Compound & Symmetry & Theory & Remark & Cell volume per atom [Å³/atom] \\
\hline
Cs$_{2}$RbInI$_{4}$ & P2/m & r2SCAN & - & 52 \\
ordered LaInSe$_{2.5}$S$_{0.5}$ & Cm & vdW-DF3-opt2 & - & 30 \\
HfRuRhAl & F-43m & LDA & - & 15 \\
Ba2RuGaO6 & Fm-3m & PBEsol & not the ground state & 13 \\